formula & system & method & remark & result \\
\hline
unsupported (010) nanosheet comprising 6 cationic layers of orthorhombic Pca21-Hf$_{0.5}$Zr$_{0.5}$O$_2$ & polar axis c, Hf and Zr in alternate planes, with 1 × (O added as a peroxide) on each face per 27 Å² cell & one-shot HSE06 on r2SCAN+rVV10 orbitals and geometries & not checked against measurements; the k-mesh can miss a band edge & ionisation energy (face with the higher vacuum level) 8.18 eV; ionisation energy (face with the lower vacuum level) 8.08 eV; electron affinity (face with the higher vacuum level) 2.79 eV; electron affinity (face with the lower vacuum level) 2.68 eV; theoretical band gap (counting any surface states) 5.39 eV \\
free-standing brookite TiO$_2$(100) slab with 6 cation layers & indexed on a 9.2 × 5.4 × 5.1 Å cell, with 3 HF taken up on each face per 28 Å² cell & one-shot HSE06 on r2SCAN+rVV10 orbitals and geometries & this method missed its lab check; some molecules are loosely bound and turn easily; sensitive to the arrangement of H; the k-mesh can miss a band edge & ionisation energy (from the bulk band edge, mean of both faces) 8.68 eV \\
vacuum-separated HfO$_2$ (100) slab containing 6 cation planes and constructed from the nonpolar orthorhombic structure (space group Pbcn) & indexed on a 4.9 × 5.7 × 5.2 Å cell, in-plane lattice relaxed, with areas as cut, bare & r2SCAN+rVV10 & the same calculation in HSE06 missed its lab check; the k-mesh can miss a band edge & ionisation energy (from the bulk band edge, mean of both faces) 8.33 eV \\
a free-standing (010) film of 6 cation layers cut from monoclinic (P21/c) ZrO2 & with 1 NH3 taken up on each face per 27 Å² cell & r2SCAN+rVV10 & the same calculation in HSE06 missed its lab check; sensitive to the arrangement of H; the k-mesh can miss a band edge & ionisation energy (from the bulk band edge, mean of both faces) 6.67 eV \\
a free-standing (11-20) film of 10 cation layers cut from wurtzite (P63mc) GaN & at -2% biaxial strain, bare & one-shot HSE06 on r2SCAN+rVV10 orbitals and geometries & not checked against measurements; the k-mesh can miss a band edge & ionisation energy (mean of both faces) 6.57 eV; electron affinity (mean of both faces) 3.49 eV; theoretical band gap (counting any surface states) 3.08 eV \\
free-standing β-Ga$_2$O$_3$ (001) slab (C2/m phase) with 3 cation layers & indexed on a 12.2 × 3.0 × 5.8 Å cell, bare & one-shot HSE06 on r2SCAN+rVV10 orbitals and geometries & this method missed its lab check; it may have no barrier to the lower form; only metastable; the k-mesh can miss a band edge & ionisation energy (from the bulk band edge, face with the higher vacuum level) 9.15 eV; ionisation energy (from the bulk band edge, face with the lower vacuum level) 9.05 eV \\
a free-standing (100) film of 8 cation layers cut from body-centred tetragonal (P42/mnm) ZnO & indexed on a 5.5 × 5.5 × 3.3 Å cell, bare & one-shot HSE06 on r2SCAN+rVV10 orbitals and geometries & this method missed its lab check; the k-mesh can miss a band edge & ionisation energy (from the bulk band edge, mean of both faces) 7.17 eV \\